DFT results

DFT-r2SCAN predicts that ZrSnO₄ [Cmmm, orthorhombic] (temperature: 300) has a κph ∥ c (300 K, BTE, r2SCAN) of 39.30 W/(m K).
DFT-r2SCAN gives PaOs₂ [C222₁, orthorhombic] a vF of 1.27 10⁵ m/s.
DFT-r2SCAN predicts that Bi4GeTe7 [P-3m1] has a shear modulus G of 15 GPa and a modulus of elasticity of 37 GPa.
r2SCANh gives pre-perovskite PbTiO3 [I4/m] a magnetic moment per atom of 0.00 μB per atom.
DFT-r2SCAN predicts that Ag2CuAsS4 [C2] has a lattice thermal conductivity along the a axis at 300 K from the Boltzmann transport equation with r2SCAN of 0.33 W/(m K), a r2SCAN lattice thermal conductivity κL in the b direction at 300 K from the phonon Boltzmann equation of 0.35 W/(m K), a κph ∥ c (300 K, BTE, r2SCAN) of 0.32 W/(m K), a phonon MFP at 50% of cumulative κL at 300 K from the Boltzmann transport equation with r2SCAN of 6.3 nm, a mean κ_lat at 300 K with no phonon–isotope scattering (r2SCAN phonon BTE) of 0.34 W/(m K) and a fractional four-phonon contribution to the inverse lifetime of heat-carrying phonons at 300 K from Boltzmann transport theory at the r2SCAN level of 30.0 %.
DFT-r2SCAN predicts that Zn₂GaPS₂ [Cmc2₁, orthorhombic] has a density of 4.11 g/cc, a decomposition energy (negative if stable) of 48 meV per atom and a crystal binding energy relative to isolated atoms of 3.29 eV/atom.
DFT-HSE06 predicts that CsTlZnSiTe₄ [C2/c, monoclinic] has a mean atomic volume of 38.8 Å³/atom.
DFT-PBEsol gives the (11-21) face of Li₂Ag [P6/mmm, hexagonal] a surface formation energy of 0.68 J m-2.
DFT-r2SCAN predicts that the (211) face of Ba₂MgTaO₆ [Fm-3m, cubic] has a workfunction of 5.01 eV.
r2SCAN+rVV10 predicts that Ba₃Dy₂Ag₂O₅Te₂ [Cmc2₁, orthorhombic] has an E_form of -2.59 eV/atom.
DFT-r2SCAN gives BiNbO4 [P2/c] a calculated band gap Eg of 2.55 eV. Measurements on BiNbO4 (phase not stated) find a band gap of 2.6 eV.
HSEsol, of the electrons alone, at long wavelengths gives NaThAgAs₂ [P-3m1, trigonal] a birefringence magnitude of 0.563 and a refractive index (RI) of 3.358.